Computed values

ωB97M-V/SMD//B3LYP-D4 with no outer waters gives the aqueous conversion of [CeF2(OH)(H2O)2] (distorted trigonal bipyramidal, doublet) to [CeF2(OH)(H2O)] (tetrahedral, doublet) (balanced by liquid water) (remark: not checked against measurements) a Gibbs energy change under standard-state conditions at 25 °C of 3.9 kJ mol⁻¹.
LAK on r2SCAN geometries gives an O atom (bonded to 1 In, 1 Ga and 2 Zn; to 1 Ga and 2 Zn without the defect; 2.88 Å from the defect) at an O vacancy holding two H (charge 0; as two H on metals; the missing O was bonded to 2 In and 1 Zn; nearest metals In at 2.1 Å, In at 2.1 Å, Zn at 2.2 Å, In at 3.2 Å and Zn at 3.2 Å) in amorphous oxide with a metal composition of In:Ga:Zn = 5:1:3 (remark: such values missed their lab check; a learned potential made the glass; the sign means little, as η is near 1) a ¹⁷O QCC (C_Q) of -2.35 MHz.
ωB97M-V//ωB97X-D3(BJ) gives Br-atom loss on electron ionization of gaseous InFBr2 (products: InFBr⁺ + Br + 2 e⁻) (remark: not checked against measurements) a thermodynamic energy threshold E_thr at 0 K of 11.39 eV.
transition-state theory on ωB97M-V//PBE0-D3(BJ) gives the gas-phase reaction AlHMe2 + H2O → AlHMe(OH) + CH4 (remark: not checked against measurements; the reactants first form a complex; the barrier from the reactants' complex may be much higher) a common logarithm of the pseudo-unimolecular rate constant in s⁻¹ at 200 °C with the co-reactant at 100 Pa of 3.3, a common logarithm of the pseudo-unimolecular rate constant in s⁻¹ at 300 °C with the co-reactant at 100 Pa of 3.2 and a common logarithm of the pseudo-unimolecular rate constant in s⁻¹ at 400 °C with the co-reactant at 100 Pa of 3.1.